First-principles data

trigonal B2 N1 P1 (P3̄m1) | DFT-PBEsol (remark: doubtful: it includes the strain energy of another functional's geometry) | ΔHf: -0.37 eV per atom
orthorhombic Ba1 Ca2 Sb2 (Cmc2₁) | HSE06@PBE | computed min. direct gap: 1.046 eV